Crystal	System	Theory	Remark	s-orbital spin population in the atom's PAW sphere [electrons]	p spin population ρ$_{p}$ inside the atom's PAW sphere [electrons]	Atomic d spin population ρ$_{d}$ within the PAW radius [electrons]
amorphous oxide with a metal composition of In:Ga:Zn = 3:1:1	Ga atom (neighbours O at 1.85, 1.85 and 2.03 Å; nearest metal In at 3.17 Å; 3.23 Å from the defect) with the most spin in its sphere at an O vacancy holding one H (charge 0; as H on metal; the missing O was bonded to 2 In and 2 Zn; nearest metals Zn at 1.8 Å, In at 2.1 Å, Zn at 2.5 Å, In at 2.5 Å and Zn at 3.7 Å)	HSE06 on r2SCAN geometries	a learned potential made the glass; it may ionize in a larger cell; this form is never the stable one in HSE06	0.193	0.127	0.004